DFT results

* LiAgO (space group R3m): MACE-MPA-0 (machine-learned potential) ΔH_f -0.9 eV per atom
* Hf2PbSrO6 (space group Pmm2, #25): MACE-MPA-0 (machine-learned potential) ΔH_f -3.1 eV per atom
* WZrO5 (space group P1, #1): PBEsol (remark: doubtful: it includes the strain energy of another functional's geometry) ΔH_f -2.7 eV per atom
* FeCo (space group P3m1, #156): r2SCAN+rVV10 (remark: doubtful: it includes the strain energy of another functional's geometry) ΔH_f 0.0 eV per atom
* Ni2LuLaO6 (space group Imm2, #44), ferromagnetically ordered: SCAN (remark: doubtful: it includes the strain energy of another functional's geometry) ΔH_f -2.6 eV per atom
* InGa3Sb4 (space group P-43m, #215): PET-OMAD-S (machine-learned potential) ΔH_f -0.1 eV per atom
* Ag4Rh2HgSi (space group R3m): optB88-vdW ΔH_f 0.0 eV per atom
* ScV2N2Br (space group P-6m2): SCAN ΔH_f -1.1 eV per atom
* Nb2TaN3 (space group Cmmm, #65): MACE-MPA-0 (machine-learned potential) ΔH_f -0.9 eV per atom
* Pb2MgSr2O7 (space group P-421m, #113): PBEsol+D3 (remark: doubtful: it includes the strain energy of another functional's geometry) ΔH_f -1.8 eV per atom
* Ag6CdCl8 (space group Fm-3m, #225): PBEsol ΔH_f -0.6 eV per atom
* In5P4Sb (space group I-4): PBEsol ΔH_f -0.2 eV per atom
* RuRe (space group P-3m1, #164): PBEsol ΔH_f 0.0 eV per atom
* ReWSe2Te2 (space group P3m1, #156): LDA+SOC (remark: doubtful: it includes the strain energy of another functional's geometry) ΔH_f -0.1 eV per atom
* Ni2AsSb (space group Cm): LDA (remark: doubtful: it includes the strain energy of another functional's geometry) ΔH_f -0.3 eV per atom
* HgPbS2 (space group P-4m2, #115): LDA ΔH_f -0.3 eV per atom
* Mg3BiPAs2 (space group P-6m2): MACE-MPA-0 (machine-learned potential) ΔH_f -0.2 eV per atom
* Cs2TiWBr6 (space group P-3m1): PBE ΔH_f -1.1 eV per atom
* PtVSi (space group P-62m, #189): PW91 (remark: not the ground state; doubtful: it includes the strain energy of another functional's geometry) ΔH_f -0.6 eV per atom
* Ba2Zr2Se3Te3 (space group P-6m2): PBEsol ΔH_f -1.4 eV per atom
* Cd8S3Se3Te2 (space group P4mm, #99): SevenNet-0 (machine-learned potential) (remark: doubtful: it includes the strain energy of another functional's geometry) ΔH_f -0.4 eV per atom
* PdFeTi (space group Imma, #74): PET-OMat-S (machine-learned potential) ΔH_f -0.2 eV per atom
* Ti2SrBaO6 (space group P4/mmm, #123): PBE ΔH_f -3.1 eV per atom
* AlTaN2 (space group P-3m1, #164): PBE ΔH_f -1.0 eV per atom